- 6H-zinc monosulfide, S_Zn, site 2a at 0 0 0: r2SCAN with HSE06 band edges emission linewidth at 300 K for hole capture by the -1 charge state 0.55 eV